DFT results

When La$_2$PdIn$_2$ (space group C2/m) is calculated with optPBE-vdW, the near-Fermi-level density of states (DOS, window half-width ≈ 0.2 eV) is 0.808 states/eV per atom.
We ran DFT (PBEsol) on the (110) surface of Co3GaAl2 (space group P4/mmm) (6.0 Å film) and found that its near-Fermi-level density of states (DOS, window half-width ≈ 0.2 eV) is 0.933 states/eV per atom.